DFT results

Within Boltzmann transport in two models of scattering (r²SCAN's bands fitted to HSE06's, with spin-orbit coupling), Tl9BiTe6 (space group I4/m) (temperature: 600, bands: hse06, doping: 21) is found to have a dual-sign Seebeck coefficient at 600 K of -9 uV/K.
WSi2 (space group Cccm) was studied in Boltzmann transport in two models of scattering (r²SCAN's bands fitted to HSE06's, with spin-orbit coupling), where its dual-sign Seebeck coefficient at 600 K equals 50 uV/K.
Hf1 S1 Te1 (space group P2/m, #10) (temperature: 600, bands: hse06, doping: 20) was studied in Boltzmann transport in two models of scattering (r²SCAN's bands fitted to HSE06's, with spin-orbit coupling), where its dual-sign Seebeck coefficient at 600 K equals 91 uV/K.
Within Boltzmann transport in two models of scattering (r²SCAN's bands fitted to HSE06's, without spin-orbit coupling), the bismuth telluride Bi$_{2}$Te$_{3}$ (space group Fddd, #70) (temperature: 600, bands: hse06, doping: 19) is found to have a dual-sign Seebeck coefficient at 600 K of -144 uV/K.